Simulation summary

Crystal	Symmetry	System	Functional	Result
ordered Ta0.5Nb1.5Ni	Amm2, #38	-	DFT-PBEsol	longitudinal wave speed c_L in a polycrystal 5.263 km s⁻¹; speed of sound (shear waves, polycrystal) 2.520 km s⁻¹; Debye temperature from elastic wave velocities 341.4 K
Lu2C3N6	R32, #155	(10-10) in-plane biaxial strain of +1.5%	BLYP	computed band gap 3.55 eV
RbAgGaF5	Pmmm, #47	-	DFT-r2SCAN	minimum optical phonon frequency ω_min at the Γ point (imaginary modes negative) 18.83 cm⁻¹; direction-averaged optical dielectric constant 2.181; zero-frequency electronic refractive index (directional average) 1.477
half-Heusler TiIrAs	F-43m	-	DFT-r2SCAN	a-axis lattice constant 5.905 Å; ρ 10.16 g/cc; nearest-neighbor distance averaged over all atoms 2.557 Å; shortest bond length from As to its first coordination sphere 2.557 Å; distance from arsenic to the furthest atom in its first coordination sphere 2.557 Å